Calculations on the (010) surface of AgH3NBr [P21/m] (11.8 Å film) with PBEsol yield an ionization potential of 5.20 eV.